Calculations on GeCl4 adsorbed on a-SiO2 (4.1 OH/nm²) (1.45 nm² cell, gas at 10 Pa) with transition-state theory on HSE06-D3(BJ)//r²SCAN+rVV10 (remark: not checked against measurements; one patch of a glass that a learned potential made; the reference surface relaxed to a lower form; the slab has a lower form) yield a log10 of the equilibrium fractional coverage by the intact molecule, ignoring reactions (250 °C) of -5.4.